Simulation summary

Calculations on Co3Fe [C2/m] with DFT (PBEsol) yield an energy of formation of 0.03 eV per atom. With PBE+D3(BJ), we obtain for trigonal GeSSe [P3̄m1, trigonal] an energy of formation of -0.24 eV per atom. With DFT-LDA, we obtain for B2 MgSc (+2% strain along the [110] axis, no transverse cell relaxation) a lowest optical phonon at the zone centre (negative if imaginary) of 262.0 cm⁻¹. With DFT-LDA, we obtain for Hf8O13 [R-3] (remark: doubtful) a hole mass (harmonic mean over directions) of 0.686 m_e.